DFT results

DD-PBE0 on HSE06 geometries gives Ga on Al's site next to a vacancy of N in wurtzite AlN (space group P63mc) (charge -2, spin 1/2, about Cs symmetry, nucleus: N with 4 Al at 1.86 to 1.94 Å, 3.55 Å from the atom with the most spin, mean of 2 alike) a ¹⁴N Fermi contact hyperfine constant of 26.2 MHz, a nitrogen-14 anisotropic hyperfine parameter (A∥ − a)/2 of 2.29 MHz, a ¹⁴N nuclear quadrupole coupling constant of -0.21 MHz and a Voronoi atomic spin population ρ of 0.055 electrons.